* gas-phase reaction Mo(MeCp)(CO)2(NO) → Mo(CO)2(NO) + MeCp: ωB97M(2)//PBE0-D3(BJ) (remark: not checked against measurements; far from the other functionals) enthalpy of bond dissociation at 298 K 534.6 kJ mol⁻¹